{"compound": "BaSn₂Ge", "space_group": "I4̄2m, No. 121", "method": "MACE-MPA-0 (machine-learned potential)", "modulus of rigidity (Hill average) [GPa]": 12.86, "VRH-averaged elastic modulus E [GPa]": 34.34, "ω_max(Γ) of the simulation cell [1/cm]": 150.7, "mixing enthalpy with respect to I4/mmm BaGe₃ and I4/mmm BaSn₃ [meV/atom]": 27.57, "polycrystalline Poisson's ratio ν (Hill average)": 0.335, "speed of sound (longitudinal, polycrystalline) [km s⁻¹]": 2.899}